Calculated properties

At the r2SCAN meta-GGA level, an N dangling bond (backed by three Ga) near the interface of SiO2 on the polar faces of Al0.25Ga0.75N (0.9 Å into the Al0.25Ga0.75N from interface 2, the N face, (000-1), of Al0.25Ga0.75N against SiO2, total charge 0, reaction: N-H → bare N + H on a nearby anion) (remark: one path at one site in one model; not checked against measurements) shows an activation energy of the forward reaction of 1.14 eV, a backward barrier of 0.36 eV and a total-energy change from initial to final state of 0.78 eV.